According to LDA, full-Heusler Co2MnSi (remark: doubtful) has a N(E) within ~0.2 eV of E_F of 0.421 states/eV per atom, a mean Fermi velocity ⟨v_F⟩ of 3.961 10⁵ m/s and an electron spin polarization in an energy window around E_F of 41.02 %.

According to TPSS, Nb2W3C2N3 (Pm, no. 6) (+3% isotropic strain within the (010) plane) has a N(E) within ~0.2 eV of E_F of 0.165 states/eV per atom.

According to rev-vdW-DF2, fcc Ta has a N(E) within ~0.2 eV of E_F of 1.214 states/eV per atom and a mean Fermi velocity ⟨v_F⟩ of 5.655 10⁵ m/s.

At the SCAN level, ordered Ge0.125Sn0.875 (P-43m, no. 215) ([110] axis strained uniaxially by -1.6%) shows a N(E) within ~0.2 eV of E_F of 0.078 states/eV per atom, an energy relative to the unstrained structure of 1.635 meV per atom and an axial stress under uniaxial loading (tensile positive) of -1.025 GPa.

According to PBEsol, YP (Fm-3m) has a N(E) within ~0.2 eV of E_F of 0.116 states/eV per atom, a shear modulus (VRH average) of 61.76 GPa, a Young's modulus E in the Hill approximation of 151.3 GPa, a C11 of 220.6 GPa, a C12 of 27.32 GPa and a C44 of 45.40 GPa.

At the LDA level, PtNi3Si4 (R3) shows a N(E) within ~0.2 eV of E_F of 0.397 states/eV per atom.

According to LDA, ZrCl3 (P63/mcm, no. 193) (remark: doubtful: the average over energy may be far from the value at the Fermi level itself, and can even change the other way) has a N(E) within ~0.2 eV of E_F of 0.371 states/eV per atom.

According to PBEsol, Ir3Si (Pm-3m, no. 221) has a N(E) within ~0.2 eV of E_F of 0.950 states/eV per atom and a mean Fermi velocity ⟨v_F⟩ of 2.923 10⁵ m/s.

According to LDA, Mn6RuPtC2 (P4/mmm, no. 123) (in the unit cell of Mn6RuPtN2) has a N(E) within ~0.2 eV of E_F of 1.458 states/eV per atom and a largest on-site spin moment of 0.000 Bohr magnetons.

At the PBE level, Fe3Ni5 (Pmm2, no. 25) (-0.5% isotropic strain within the (001) plane) shows a N(E) within ~0.2 eV of E_F of 0.980 states/eV per atom, an electron spin polarization in an energy window around E_F of -64.31 %, a largest on-site spin moment of 2.657 Bohr magnetons, an energy relative to the unstrained structure of 0.707 meV per atom and an average in-plane normal stress (+ tensile, − compressive) of -1.734 GPa.

At the PBE level, ordered IrGe0.5Si0.5 (P21/m, no. 11) shows a N(E) within ~0.2 eV of E_F of 0.505 states/eV per atom.

At the PBEsol level, ZrNbTi2Si4 (Pmmm) (at 2.5 GPa) shows a N(E) within ~0.2 eV of E_F of 0.550 states/eV per atom.

At the PBE+SOC level, Rh shows a N(E) within ~0.2 eV of E_F of 1.373 states/eV per atom and a mean Fermi velocity ⟨v_F⟩ of 5.703 10⁵ m/s.

At the PBEsol level, PdSi2 (I4/mcm, no. 140) shows a N(E) within ~0.2 eV of E_F of 0.360 states/eV per atom, a shear modulus (VRH average) of 36.83 GPa, a Young's modulus E in the Hill approximation of 102.2 GPa, a C11 of 272.8 GPa, a C12 of 92.19 GPa and a C13 of 102.7 GPa.

At the LDA level, Heusler MnFe2Si shows a N(E) within ~0.2 eV of E_F of 0.961 states/eV per atom, a mean Fermi velocity ⟨v_F⟩ of 1.401 10⁵ m/s, an electron spin polarization in an energy window around E_F of 97.95 % and a largest on-site spin moment of 2.680 Bohr magnetons.

At the PBEsol level, MnP-type NiSi (under an applied pressure of 10 GPa) shows a N(E) within ~0.2 eV of E_F of 0.233 states/eV per atom.

At the WC+SOC level, Ge (P63/mmc, no. 194) shows a N(E) within ~0.2 eV of E_F of 0.444 states/eV per atom.

At the PBEsol level, MoCSi (I4mm) shows a N(E) within ~0.2 eV of E_F of 0.409 states/eV per atom and a mean Fermi velocity ⟨v_F⟩ of 4.746 10⁵ m/s.

According to LDA, TaMo7 (C2/m, no. 12) has a N(E) within ~0.2 eV of E_F of 0.557 states/eV per atom.

According to vdW-DF-cx, Mg4PbSi (R3m, no. 160) has a N(E) within ~0.2 eV of E_F of 0.335 states/eV per atom.

According to PBE, MoCoSi (P-62m) has a N(E) within ~0.2 eV of E_F of 1.114 states/eV per atom.

According to r²SCAN, PdNiSi2 (Pmn21) (+1% uniaxial strain along [001]) (remark: doubtful: the average over energy may be far from the value at the Fermi level itself, and can even change the other way) has a N(E) within ~0.2 eV of E_F of 0.281 states/eV per atom.

At the PBE level, delta-WN ([1-100] axis strained uniaxially by +3.6%) shows a N(E) within ~0.2 eV of E_F of 0.539 states/eV per atom, a mean Fermi velocity ⟨v_F⟩ of 6.676 10⁵ m/s and an axial stress under uniaxial loading (tensile positive) of 16.80 GPa.

At the PBE+U level, Sr2MnCoO6 (P4/mmm) shows a N(E) within ~0.2 eV of E_F of 0.471 states/eV per atom, an electron spin polarization in an energy window around E_F of -47.09 % and a largest on-site spin moment of 2.977 Bohr magnetons.